DFT results

## rhombohedral HfPd₄Al₃(112̄0) surface (No. 166), 11.0 Å film
hybrid DFT (HSE06) results
work function φ: 4.46 eV

## LaRhGa (P4/nmm), (100) surface, 4.3 Å film
hybrid DFT (HSE06) results
work function φ: 3.36 eV

## La5Ga4Al (P4/mmm), (101) surface, 14.6 Å film
hybrid DFT (HSE06) results
work function φ: 3.21 eV

## orthorhombic MnFe₃Co(100) surface (No. 44), 3.6 Å film
DFT (PBEsol) results
remark: doubtful
work function φ: 4.23 eV

## orthorhombic TiVO₄(001) surface (No. 51), 9.4 Å film
DFT (PBEsol) results
work function φ: 4.69 eV

## SrCo2Sb2 (I4/mmm), (101) surface, 12.0 Å film
r²SCAN+rVV10 results
work function φ: 4.74 eV

## trigonal Sr₆Pt₂Au(112̄0) surface (No. 162), 11.1 Å film
DFT (PBEsol) results
work function φ: 2.64 eV

## GeSiC2 (Ama2), (100) surface, 10.6 Å film
hybrid DFT (HSE06) results
work function φ: 4.96 eV

## L12 TiAl3 (Pm-3m), (111) surface, 11.4 Å film
hybrid DFT (HSE06) results
work function φ: 4.42 eV

## monoclinic Ca₃IrSn₃(001) surface (No. 12), 14.3 Å film
DFT (PBEsol) results
work function φ: 3.74 eV

## Sc₆Ag₅Sn, slab model of the (001) surface, about 7 Å thick ({110} on the underlying cubic axes), with Cu for the outermost Ag
HSEsol results
work function φ: 3.55 eV

## CoPdNi4 (P3m1), (11-20) surface, 6.3 Å film
AM05 results
work function φ: 4.16 eV

## rhombohedral Mg₂InN(112̄0) surface (No. 166), 4.8 Å film
DFT (PBEsol) results
work function φ: 4.11 eV

## tetragonal ZrNbN(100) surface (No. 129), 9.9 Å film
hybrid DFT (HSE06) results
work function φ: 3.10 eV

## monoclinic Co₅Pt₂(001) surface (No. 12), 11.4 Å film
hybrid DFT (HSE06) results
work function φ: 4.43 eV

## hexagonal Mo₃Ru₂Ni(112̄0) surface (No. 187), 8.2 Å film
hybrid DFT (HSE06) results
work function φ: 4.10 eV

## VCrFe2 (F-43m), (110) surface, 6.0 Å film
SOGGA results
remark: doubtful
work function φ: 4.87 eV

## monoclinic PtAuAg₂(010) surface (No. 12), 8.5 Å film
hybrid DFT (HSE06) results
work function φ: 4.58 eV

## NbMo2Se6, neutral Se vacancy (next to 3 Mo) in a sheet, 27-atom cell
hybrid DFT (HSE06) results
remark: doubtful
work function φ: 5.71 eV

## TaRh2Ga (P4/mmm), (110) surface, 8.1 Å film
HSE03+SOC results
work function φ: 4.57 eV

## tetragonal BaScZn₂(110) surface (No. 123), 5.0 Å film
optB88-vdW results
work function φ: 1.81 eV

## NiPtBi2 (P-3m1), (10-10) surface, 11.1 Å film
DFT (r2SCAN) results
work function φ: 4.20 eV

## tetragonal CsRh₂As₂(101) surface (No. 139), 7.7 Å film
DFT (LDA) results
work function φ: 4.09 eV

## HfSi (hafnium monosilicide), slab model of the (001) surface, about 8 Å thick, with Pt for the outermost Hf
DFT (r2SCAN) results
work function φ: 4.91 eV

## HfMoSn₂Se₈, bismuth atom occupying a tin lattice site (BiSn) in a sheet, 1 in 6
hybrid DFT (HSE06) results
remark: doubtful: a reported test of magnetic order or of stability may not show what is said of it
work function φ: 5.61 eV

## orthorhombic Cu₆Zn₅Al(010) surface (No. 65), 18.9 Å film
DFT (r2SCAN) results
work function φ: 4.85 eV

## hexagonal Pt₅Ni(101̄0) surface (No. 189), 16.3 Å film
hybrid DFT (HSE06) results
remark: doubtful: the cells may be in different spin or electronic states, so their differences needn't come from the stated change
work function φ: 5.08 eV

## ThCrS3 (Pnma), (001) surface, 5.8 Å film
rVV10+SOC results
remark: not the ground state
work function φ: 4.64 eV

## tetragonal Mg₂La₃In(110) surface (No. 123), 11.0 Å film
r²SCAN+rVV10 results
work function φ: 3.18 eV

## Ag4Al7 (C2/m), (001) surface, 13.1 Å film
DFT (PBEsol) results
work function φ: 4.31 eV

## tetragonal Ca₂BiAs(110) surface (No. 123), 5.0 Å film
hybrid DFT (HSE06) results
work function φ: 3.74 eV

## RuNi4Al5 (P4/mmm), (110) surface, 8.3 Å film
DFT (r2SCAN) results
work function φ: 4.82 eV